gas-phase oxidative addition of CH4 to PtCl2(CO)2 to form PtH(CH3)Cl2(CO)2 by CCSD(T)//ωB97X-D3(BJ) (remark: the same calculation in ωB97M-V missed its lab check on transition metals' reaction enthalpies) => reaction enthalpy ΔHr (298 K) 131.0 kJ mol⁻¹
the gas-phase reaction SiH3Cl → SiH2Cl + H by RPBE//PBE0-D3(BJ) (remark: not checked against measurements) => heat of reaction, ΔH, at 298 K 350.6 kJ mol⁻¹
ligand-exchange pathway from RhCl(PF3)2 + Zn(C2H5)2 to Rh(C2H5)(PF3)2 + Zn(C2H5)Cl in the gas phase by PW6B95-D3(BJ)//ωB97X-D3(BJ) (remark: not checked against measurements) => reaction enthalpy ΔHr (298 K) -98.8 kJ mol⁻¹
gas-phase reaction CH2CHNCH2 → CH2NH + C2H2 by ωB97M-V//PBE0-D3(BJ) (remark: not checked against measurements) => heat of reaction, ΔH, at 298 K 154.6 kJ mol⁻¹
gas-phase reaction BEt3 + H2O → BEt2(OH) + C2H6 by ωB97M(2)//PBE0-D3(BJ) => ΔrH(298 K) -136.1 kJ mol⁻¹
gas-phase reaction InCp3 + H2O → InCp2(OH) + CpH by CCSD(T)//PBE0-D3(BJ) (remark: not checked against measurements) => ΔrH(298 K) 21.8 kJ mol⁻¹
gas-phase reaction CH3CH(CH3)NCH2 → CH3CHCH3 + CH2N by ωB97M(2)//PBE0-D3(BJ) (remark: not checked against measurements) => heat of reaction, ΔH, at 298 K 313.9 kJ mol⁻¹
the gas-phase reaction CH2CCO → CH2C + CO by RPBE//PBE0-D3(BJ) (remark: not checked against measurements) => heat of reaction, ΔH, at 298 K 215.2 kJ mol⁻¹
gas-phase addition reaction of MoOCl3 with HCl giving Mo(OH)Cl4 by PBE0-D3(BJ)//ωB97X-D3(BJ) (remark: not checked against measurements) => reaction enthalpy ΔHr (298 K) -2.3 kJ mol⁻¹
gas-phase ligand exchange ScCp3 + Al(CH3)3 → Sc(CH3)Cp2 + Al(CH3)2Cp by PW6B95-D3(BJ)//ωB97X-D3(BJ) (remark: not checked against measurements) => reaction enthalpy ΔHr (298 K) 58.1 kJ mol⁻¹
gas-phase reaction SiCl3N(C(CH3)(NCH(CH3)2))(CH(CH3)2) → SiCl3N(C(CH3)(NCH(CH3)2))(CHCH3) + CH3 by PBE0-D3(BJ) (remark: not checked against measurements) => heat of reaction, ΔH, at 298 K 304.4 kJ mol⁻¹, entropy change of the reaction at 298 K and 1 bar 188 J/(mol K)
gas-phase reaction TiCp2(NMe2)2 → TiCp2H(NMe2) + MeN=CH2 by ωB97M-V//PBE0-D3(BJ) (remark: not checked against measurements) => ΔrH(298 K) 101.3 kJ mol⁻¹, Gibbs energy change on reaction at 298 K and 1 bar 48 kJ mol⁻¹, Gibbs energy change on reaction at 500 K and 1 bar 11 kJ mol⁻¹, Gibbs energy change on reaction at 700 K and 1 bar -26 kJ mol⁻¹
the gas-phase reaction Ru(EtCp)(dmpd) → Ru(dmpd) + EtCp, dmpd: 2,4-dimethylpentadienyl by r2SCAN+rVV10//PBE0-D3(BJ) (remark: not checked against measurements) => heat of reaction, ΔH, at 298 K 498.7 kJ mol⁻¹
gas-phase reaction Si(CH3)3(NHSi(CH3)3) + Si(OH)(CH3)(OSiH3)2 → Si(CH3)(OSiH3)2(OSi(CH3)3) + Si(CH3)3(NH2), second reactant: a molecular model of a silanol beside a methyl; surface modeled: a low-k organosilicate by ωB97M-V//ωB97X-D3(BJ) (remark: not checked against measurements) => reaction enthalpy ΔHr (298 K) -61.2 kJ mol⁻¹, Gibbs free energy change for the reaction at 100 °C and 1 bar -57.0 kJ mol⁻¹, Gibbs free energy change for the reaction at 200 °C and 1 bar -55.9 kJ mol⁻¹, Gibbs free energy change for the reaction at 300 °C and 1 bar -54.8 kJ mol⁻¹, Gibbs free energy change for the reaction at 400 °C and 1 bar -53.7 kJ mol⁻¹
gas-phase reaction Si(CH3)3(NHSi(CH3)3) + Si(OH)(NH2)3 → Si(CH3)3(OSi(NH2)3) + Si(CH3)3(NH2), second reactant: a molecular model of a silanol on nitride; surface modeled: silicon nitride by PBE0-D3(BJ)//ωB97X-D3(BJ) (remark: not checked against measurements) => reaction enthalpy ΔHr (298 K) -51.0 kJ mol⁻¹
gas-phase reaction BiI3 + NH3 → BiI2(NH2) + HI by ωB97M-V//PBE0-D3(BJ) (remark: not checked against measurements) => ΔrH(298 K) 115.3 kJ mol⁻¹, Gibbs energy change on reaction at 298 K and 1 bar 110 kJ mol⁻¹, Gibbs energy change on reaction at 500 K and 1 bar 105 kJ mol⁻¹, Gibbs energy change on reaction at 700 K and 1 bar 99 kJ mol⁻¹